crystal; case; theory; remark; result
gaseous Ta(NMe2); name: (dimethylamido)tantalum; binary-encounter-Bethe (BEB) theory on G0W0 levels//ωB97X-D3(BJ); not checked against measurements; "Maxwellian electron-impact ionization rate coefficient at T_e = 2 eV 2.9e-15 m³/s; Maxwellian electron-impact ionization rate coefficient at T_e = 3 eV 1.2e-14 m³/s; Maxwellian electron-impact ionization rate coefficient at T_e = 5 eV 4.7e-14 m³/s; Maxwellian electron-impact ionization rate coefficient at T_e = 10 eV 1.6e-13 m³/s"
gaseous POBr; name: bromooxophosphorus; binary-encounter-Bethe (BEB) theory on G0W0 levels//ωB97X-D3(BJ); not checked against measurements; "Maxwellian electron-impact ionization rate coefficient at T_e = 2 eV 1.9e-16 m³/s; Maxwellian electron-impact ionization rate coefficient at T_e = 3 eV 1.7e-15 m³/s; Maxwellian electron-impact ionization rate coefficient at T_e = 5 eV 1.2e-14 m³/s; Maxwellian electron-impact ionization rate coefficient at T_e = 10 eV 6.1e-14 m³/s"
gaseous Mn(OH)(CO)3; name: tricarbonyl(hydroxo)manganese; binary-encounter-Bethe (BEB) theory on Hartree-Fock orbitals with an ωB97M-V threshold; "not checked against measurements; its ionization threshold is unsure"; Maxwellian electron-impact ionization rate coefficient at T_e = 2 eV 1.9e-16 m³/s
gaseous GaMe3(NH3); name: amminetrimethylgallium; binary-encounter-Bethe (BEB) theory on G0W0 levels//ωB97X-D3(BJ); not checked against measurements; "Maxwellian electron-impact ionization rate coefficient at T_e = 2 eV 5.5e-16 m³/s; Maxwellian electron-impact ionization rate coefficient at T_e = 3 eV 4e-15 m³/s; Maxwellian electron-impact ionization rate coefficient at T_e = 5 eV 2.5e-14 m³/s; Maxwellian electron-impact ionization rate coefficient at T_e = 10 eV 1.2e-13 m³/s"
gaseous CrH; name: chromium monohydride; binary-encounter-Bethe (BEB) theory on G0W0 levels//ωB97X-D3(BJ); not checked against measurements; "Maxwellian electron-impact ionization rate coefficient at T_e = 2 eV 5.9e-16 m³/s; Maxwellian electron-impact ionization rate coefficient at T_e = 3 eV 3.2e-15 m³/s; Maxwellian electron-impact ionization rate coefficient at T_e = 5 eV 1.4e-14 m³/s; Maxwellian electron-impact ionization rate coefficient at T_e = 10 eV 5.4e-14 m³/s"
gaseous Cu(MeCp)2; name: bis(methylcyclopentadienyl)copper; binary-encounter-Bethe (BEB) theory on Hartree-Fock orbitals with an ωB97M-V threshold; "not checked against measurements; its ionization threshold is unsure"; "Maxwellian electron-impact ionization rate coefficient at T_e = 2 eV 1.5e-15 m³/s; Maxwellian electron-impact ionization rate coefficient at T_e = 3 eV 8.8e-15 m³/s; Maxwellian electron-impact ionization rate coefficient at T_e = 5 eV 4.5e-14 m³/s; Maxwellian electron-impact ionization rate coefficient at T_e = 10 eV 2.1e-13 m³/s"
gaseous GeMe3(NC4H8); name: trimethyl(pyrrolidino)germane; binary-encounter-Bethe (BEB) theory on G0W0 levels//ωB97X-D3(BJ); not checked against measurements; "Maxwellian electron-impact ionization rate coefficient at T_e = 2 eV 7.6e-16 m³/s; Maxwellian electron-impact ionization rate coefficient at T_e = 3 eV 5.8e-15 m³/s; Maxwellian electron-impact ionization rate coefficient at T_e = 5 eV 3.7e-14 m³/s; Maxwellian electron-impact ionization rate coefficient at T_e = 10 eV 1.9e-13 m³/s"
gaseous Nb(NH2)5; name: pentaamidoniobium; binary-encounter-Bethe (BEB) theory on G0W0 levels//ωB97X-D3(BJ); not checked against measurements; "Maxwellian electron-impact ionization rate coefficient at T_e = 2 eV 9.8e-16 m³/s; Maxwellian electron-impact ionization rate coefficient at T_e = 3 eV 6.5e-15 m³/s; Maxwellian electron-impact ionization rate coefficient at T_e = 5 eV 3.6e-14 m³/s; Maxwellian electron-impact ionization rate coefficient at T_e = 10 eV 1.6e-13 m³/s"